With r2SCAN on HSE06 geometries, we obtain for Re on Ga's site in wurtzite GaN (P63mc) (charge +3, spin 1/2, about Cs symmetry, nucleus: Ga with 4 N at 1.91 to 2.05 Å, 3.28 Å from the atom with the most spin, mean of 4 alike) (remark: the isotropic part lacks core polarization; in a test radical the isotropic part was over 25% off the all-electron value) a ⁶⁹Ga isotropic hyperfine coupling of 66.9 MHz and a ⁶⁹Ga anisotropic hyperfine parameter b (A∥ = a + 2b) of 6.22 MHz.

With PBEsol on HSE06 geometries, we obtain for C on O's site next to S on O's site in β-Ga2O3 (C2/m) (charge +1, spin 1/2, on the O site with 3 Ga at a mean 1.91 Å and the O site with 3 Ga at a mean 1.91 Å, about C1 symmetry, nucleus: Ga with 3 O at 1.80 to 1.82 Å and 1 S at 2.23 Å, 3.14 Å from the atom with the most spin) (remark: this charge is never the stable one; the isotropic part lacks core polarization) a ⁶⁹Ga isotropic hyperfine coupling of 37.4 MHz and a ⁶⁹Ga anisotropic hyperfine parameter b (A∥ = a + 2b) of 3.38 MHz.